ScFeGa in Imma, No. 74; r2SCAN; bulk modulus 105 GPa